r2SCAN meta-GGA predicts that Nb5Se8 (No. 194) has a mean atomic volume of 21.4 A^3/atom.

r2SCAN meta-GGA predicts that Ta2Ru3Ga (No. 123) has a mean atomic volume of 15.0 A^3/atom.

r2SCAN meta-GGA gives MgRhIrAl (F-43m) a mean atomic volume of 13.8 A^3/atom.

r2SCAN+U+rVV10 gives TlCaVCl6 (No. 149) a mean atomic volume of 29.0 A^3/atom.